First-principles data

AlRu (Pm3̄m, no. 221), Nb diffusion via vacancies, starting from Nb on Ru's site and a vacancy of Ru, whose lowest pair has Nb moved to Al's site / optB86b-vdW on r2SCAN geometries (remark: the same calculation in r2SCAN missed its lab check; an upper bound) / activation energy of diffusion at a fixed vacancy concentration 2.14 eV
NbB2 (P6/mmm), Be migration by the vacancy mechanism, on Nb's site, paired with a vacancy of Nb / r2SCAN (remark: this method missed its lab check; the ideal crystal is unstable in this method) / activation energy of diffusion at a fixed vacancy concentration 4.76 eV
ScAl₃ (Pm3̄m, no. 221), Sb diffusion via vacancies, on Al's site, paired with a vacancy of Al / r2SCAN (remark: this method missed its lab check) / activation energy of diffusion at a fixed vacancy concentration 0.72 eV
Ta₂C (P3̄m1, no. 164), Pd diffusion via vacancies, on Ta's site, paired with a vacancy of Ta / RPBE on r2SCAN geometries (remark: the same calculation in r2SCAN missed its lab check) / activation energy of diffusion at a fixed vacancy concentration 2.34 eV
ZrC (Fm3̄m, no. 225), Na diffusion via vacancies, on Zr's site, paired with a vacancy of Zr / r2SCAN (remark: this method missed its lab check) / activation energy of diffusion at a fixed vacancy concentration 2.64 eV
ZrB₂ (P6/mmm, no. 191), Be diffusion via vacancies, on Zr's site, paired with a vacancy of Zr / PBEsol on r2SCAN geometries (remark: the same calculation in r2SCAN missed its lab check; may not be converged with the cell's size; an upper bound) / activation energy of diffusion at a fixed vacancy concentration 4.44 eV
TaTiN₂ (I4₁/amd, no. 141), migration of the In(N)–V(N) pair, an ordered alloy / optB86b-vdW on r2SCAN geometries (remark: the same calculation in r2SCAN missed its lab check) / activation energy of diffusion at a fixed vacancy concentration 1.44 eV
Ta₂N (P3̄1m, no. 162), Sb diffusion via vacancies, on Ta's site, paired with a vacancy of Ta / r2SCAN (remark: this method missed its lab check) / activation energy of diffusion at a fixed vacancy concentration 2.86 eV
ZrSi₂ (Cmcm, no. 63), Ta diffusion via vacancies, on Zr's site, paired with a vacancy of Zr, axes c < a < b / r2SCAN (remark: this method missed its lab check) / activation energy of diffusion at a fixed vacancy concentration 4.94 eV
MoC (P6̄m2, no. 187), Cd diffusion via vacancies, on C's site, paired with a vacancy of C / optB86b-vdW on r2SCAN geometries (remark: the same calculation in r2SCAN missed its lab check; an upper bound) / activation energy of diffusion at a fixed vacancy concentration 1.88 eV
Al₂Cu (I4/mcm, no. 140), vanadium diffusion via vacancies, on Al's site, paired with a vacancy of Al / r2SCAN (remark: this method missed its lab check; an upper bound) / activation energy of diffusion at a fixed vacancy concentration 0.68 eV
Mo₃Si (Pm3̄n, no. 223), Cu diffusion via vacancies, on Mo's site, paired with a vacancy of Mo / RPBE on r2SCAN geometries (remark: the same calculation in r2SCAN missed its lab check; an upper bound) / activation energy of diffusion at a fixed vacancy concentration 1.59 eV